Calculated properties

With r²SCAN, we obtain for rhombohedral Os3WZr2 (12-32) in R-3m, no. 166 a work function of 3.9 eV.

With r²SCAN, we obtain for orthorhombic In6N4Ni13Pd4Pt (001) in Pmm2, no. 25 a surface energy of 0.8 J/m².

Calculations on orthorhombic AlBMnO4 in Pnma, no. 62 with r2SCAN+U yield a bulk modulus of 177 GPa.

With r2SCAN+rVV10, we obtain for trigonal Al2S4Ti in P-3m1, no. 164 a shear modulus of 22 GPa and a Young's modulus of 57 GPa.